Task: estimate the HSE result for a Si dangling bond (backed by three Si, a centre of the Pb family) near the interface of SiO₂ on Si(110), model 2 (d_int = 2.2 Å (in Si, from interface #2)) (remark: one site in one model; shallow levels aren't counted).
Answer: charge state of lowest formation energy with E_F at the silicon valence band edge 1 e and q(E_F = E_C), Si -1 e

Q: What does TASK give for a Si dangling bond back-bonded to three Si atoms near the interface of a Si(001)/SiO₂/HfO₂ stack (top interface SiO₂/Si(001), no. 1, 0.6 Å on the Si side) (remark: one site in one model; shallow levels aren't counted)?
A: The charge state of lowest formation energy with E_F at the silicon valence band edge is 0.00 e and the q(E_F = E_C), Si is -1 e.